compound; case; theory; remark; log10 θ_mol,eq (fractional, non-reactive) at 250 °C
a-HfO2 (6.7 OH/nm²); "tetrakis(dimethylamido)hafnium adsorbed on a full inhibitor layer of pinacolborane (bound by HBpin + H* → BC6H12O2* + H2; 3.3 per nm²), less one molecule per cell,, 1.19 nm² cell, gas at 10 Pa"; transition-state theory on ωB97M-V//r²SCAN+rVV10; "not checked against measurements; one patch of a glass that a learned potential made; with estimated vibrations"; -5.7